Computed values

- β-Si$_{3}$N$_{4}$, pair made of a Mg dopant on a Si site and a B dopant on a Si site, charge -2, spin 1/2, about Cs symmetry, nucleus: N with 3 Si at 1.72 to 1.76 Å, 2.87 Å from the atom with the most spin, mean of 2 alike: PBEsol on HSE06 geometries isotropic ¹⁴N hyperfine coupling a 2.61 MHz, axial ¹⁴N hyperfine coupling b (A∥ = a + 2b) 3.61 MHz, quadrupole coupling eQVzz/h of ¹⁴N -1.58 MHz, net spin on the atom (in its Voronoi cell) 0.066 electrons
- a-InGaZnO (In:Ga:Zn = 1:1:4), H atom (neighbours Ga at 1.68 Å (which has 4 O), Zn at 1.71 Å (4 O), Zn at 2.20 Å (4 O); nearest O at 2.38 and 2.41 Å) at an O vacancy holding one H (charge 0; as H on metal; the missing O was bonded to 2 Ga and 2 Zn; nearest metals Ga at 1.8 Å, Zn at 1.8 Å, Zn at 2.5 Å, Ga at 2.6 Å and Zn at 3.3 Å): LAK on r2SCAN geometries (remark: not checked against measurements; a learned potential made the glass; it may ionize in a larger cell; this form is never the stable one in HSE06) isotropic ¹H hyperfine coupling 7.9 MHz, principal ¹H hyperfine value (smallest in size) 6.7 MHz, principal ¹H hyperfine value (middle in size) 7.2 MHz, principal ¹H hyperfine value (largest in size) 9.8 MHz
- amorphous In-Ga-Zn oxide (In:Ga:Zn = 5:1:6), Zn atom (bonded to 5 O; 3.60 Å from the defect) at an O vacancy holding two H (charge 0; as two H on metals; the missing O was bonded to 1 In and 2 Zn; nearest metals Zn at 1.9 Å, In at 2.1 Å, Zn at 2.1 Å, Zn at 2.8 Å and Zn at 3.0 Å): r2SCAN (remark: such values missed their lab check; a learned potential made the glass; includes a lasting rearrangement of the glass) quadrupole coupling C_Q of ⁶⁷Zn 12.8 MHz, field-gradient asymmetry η 0.27
- RuAl in Pm$\bar{3}$m, Be dopant on a Ru site: optB86b-vdW on r2SCAN geometries (remark: not checked against measurements) solution energy (against bulk Be and bulk Ru) 0.85 eV